Calculated properties

Formula, System, Method, Remark, NQCC C_Q for ¹⁷O [MHz]
a-InGaZnO4 (cooling rate 3 K/ps), "O atom (bonded to 1 In, 1 Ga and 2 Zn at 1.86 to 2.22 Å), undefected host, quenched structure no. 5", LAK on r²SCAN geometries, such values missed their lab check; a learned potential made the glass, 1.80